With rev-vdW-DF2 with HSE06 band edges, we obtain for Fe substituting for Ba in rhombohedral BaTiO3 (atoms exchanged with reservoirs of the pure elements) (remark: not checked against measurements) an E_form (EF at midgap) of 5.56 eV and a stable charge state q at midgap EF of 1 e.
With DFT (r2SCAN), we obtain for CoSi2 (space group Fm-3m, no. 225) (fluorite structure, uniaxial tension along [111], all other stress components relaxed) (remark: not checked against measurements; approximate; only a few wavevectors were tested) a true stress at the onset of the first instability (soft phonon mode) of 33.3 GPa and a tensile ε_eng at instability onset of 23.5 %.
With r2SCAN+rVV10, we obtain for Co(acac)2 on hydroxylated α-Al2O3(0001) (15.3 bridging OH/nm²) (molecularly adsorbed at 0.73 per nm²) (remark: not checked against measurements) an adsorption energy, defined as E(adsorbate/surface) − E(surface) − E(free adsorbate) of -1.82 eV.
Calculations on a surface Al atom (bonded to 3 N, and to O of the adsorbate; 0.1 Å above the adsorbate-free surface's top heavy atom) beside reacted iPrOH (split into C3H7O (on Al) and H (on N)) on bare, unpassivated (10-10) AlN (adsorption density 1.08 nm⁻²) with PBEsol ΔSCF on r2SCAN+rVV10 geometries (remark: its lab check passed, but had no case like this; other products may be lower) yield an Al 2p3/2 core-level shift with respect to the substrate line of 0.32 eV.
With PBEsol on rescaled r2SCAN geometries, we obtain for a substrate-free layer, 0.83 nm thick, parallel to the (111) plane of Cu (space group Fm-3m, no. 225) (4-monolayer film, J ∥ [1-21], 300 K) (remark: not checked against measurements) a G_ball/W (ΔEF = -0.2 eV) of 12.0 G₀/nm, a G_ball/W (ΔEF = -0.1 eV) of 12.1 G₀/nm, a G_ball/W (ΔEF = +0.1 eV) of 12.5 G₀/nm and a G_ball/W (ΔEF = +0.2 eV) of 12.6 G₀/nm.
Calculations on Er on In's site in zinc-blende InP (space group F-43m) with r2SCAN+rVV10 yield a r_min(Er–P), charge state q = 0 of 2.64 Å and an off-centre displacement of the Er atom at charge 0 of 0.13 Å.
With scalar-relativistic r2SCAN, we obtain for an isolated pair of neutral Cl and I atoms (lowest electronic state found) a HOMO eigenvalue at an interatomic distance of 0.6 Å of -3.84 eV, a HOMO eigenvalue at an interatomic distance of 0.7 Å of -3.92 eV, a HOMO eigenvalue at an interatomic distance of 0.8 Å of -3.77 eV, a HOMO eigenvalue at an interatomic distance of 0.9 Å of -3.58 eV, a HOMO eigenvalue at an interatomic distance of 1 Å of -4.40 eV and a HOMO eigenvalue at an interatomic distance of 1.1 Å of -4.48 eV.
With HSE06 on r2SCAN+rVV10 geometries, we obtain for SnS-structured monolayer SnTe (with -2% strain applied along armchair at constant zigzag lattice parameter, initialized polar and then relaxed) (remark: not checked against measurements) an in-plane 2D electric polarization of 150 pC/m and a cation effective charge over the full polar displacement of 6.8 e.